Simulation summary

amorphous In-Zn oxide (In:Zn = 1:1), metal atom (of those within 4 Å) whose 1s level changes most at an O vacancy (charge +2)
functional: LAK on r2SCAN geometries
remark: such values missed their lab check; a learned potential made the glass; some sites include a lasting rearrangement of the glass
⁶⁷Zn QCC magnitude (C_Q), avg. of 17 sites where the metal is Zn: 40.0 MHz
⁶⁷Zn C_Q magnitude (min of 17 Zn sites): 10.3 MHz
max abs(C_Q) of ⁶⁷Zn over 17 sites where the atom is Zn: 56.0 MHz
1σ width of the distribution of zinc-67 quadrupolar coupling (C_Q) magnitudes over 17 Zn sites: 15.9 MHz
magnitude of the ⁶⁷Zn quadrupole coupling constant C_Q (e²qQ/h), mean of 7 sites bonded to 3 O: 54.2 MHz
magnitude of the ⁶⁷Zn quadrupole coupling constant C_Q (e²qQ/h), mean of 10 sites bonded to 4 O: 30.0 MHz

a-InZnO (In:Zn = 2:1), nearest metal to an H on metal at interstitial H (charge -1)
functional: HSE06 on r2SCAN geometries
remark: such values missed their lab check; a learned potential made the glass; some sites may ionize in a larger cell; some sites include a lasting rearrangement of the glass; most sites probably have a lower form
⁶⁷Zn QCC magnitude (C_Q), avg. of 16 sites where the metal is Zn: 19.7 MHz
⁶⁷Zn C_Q magnitude (min of 16 Zn sites): 9.8 MHz
max abs(C_Q) of ⁶⁷Zn over 16 sites where the atom is Zn: 27.5 MHz
1σ width of the distribution of zinc-67 quadrupolar coupling (C_Q) magnitudes over 16 Zn sites: 4.4 MHz
size of the quadrupole coupling C_Q of ⁶⁷Zn, mean over the 11 sites where it's bonded to 3 O and 1 H: 20.1 MHz
size of the quadrupole coupling C_Q of ⁶⁷Zn, mean over the 4 sites where it's bonded to 4 O and 1 H: 18.0 MHz